## W_Zr defect 1.1 Å beneath the Si-terminated (021) surface of ZrSi2, axes c < a < b
rev-vdW-DF2 results
h_W above the clean-surface top atomic plane: -1.40 Å
deviation of the tungsten atom from the regular lattice position: 0.31 Å
distance from the tungsten atom to its nearest silicon neighbor: 2.53 Å
partial charge on W from Bader analysis: 0.25 e
maximum relaxation distance of any host atom: 0.28 Å